Calculated properties

According to PBEsol, Mg2Nb2O7 (space group C2/m) has a V/N of 13 Å^3/atom.

At the PBEsol level, Al2NP (space group Pmn21) (+1.5% biaxial strain in the (001) plane) shows a V/N of 15 Å^3/atom.

At the r2SCAN0 level, Sc5BN6 (space group P2/m) shows a V/N of 11 Å^3/atom.

At the HSEsol level, RuAl2 (space group I4/mmm) (uniaxial [110] strain of -2.25%) shows a V/N of 13 Å^3/atom.

At the SevenNet-0 (machine-learned potential) level, Nb2VSi2 (space group P4/mbm) shows a V/N of 15 Å^3/atom.

At the PBEsol level, Cd3Zn2Se2Te3 (space group Imm2) shows a V/N of 29 Å^3/atom.

At the r2SCAN+SOC level, HfTiNb2Ge2 (space group I4mm) shows a V/N of 18 Å^3/atom.

According to MEAM (force field), Mn6FeCoNi4 (space group I4/mmm) has a V/N of 12 Å^3/atom.

According to r2SCAN, Ti3C2Ge (space group P63/mmc) ((0001) plane strained biaxially by +1.6%) has a V/N of 13 Å^3/atom.

According to WC, WSi (space group P4/nmm) has a V/N of 14 Å^3/atom.

According to HSE06, Sr2Bi2O7 (space group Imma) ((010) plane strained biaxially by -0.5%) has a V/N of 15 Å^3/atom.

At the r2SCAN level, SnHgS2 (space group P3m1) (remark: doubtful: it relaxed to a cell whose proportions differ from the given one's by over 8%) shows a V/N of 28 Å^3/atom.

At the SevenNet-0 (machine-learned potential) level, Sr2CuCoSi2 (space group P-4m2) shows a V/N of 24 Å^3/atom.

According to PBEsol, NaLi3B2F10 (space group C2/m) has a V/N of 11 Å^3/atom.

At the WC level, Mg2PtPd (space group I4/mmm) shows a V/N of 16 Å^3/atom.

According to HSE06, ordered Mg0.4Zn0.6O (space group Imm2) has a V/N of 12 Å^3/atom.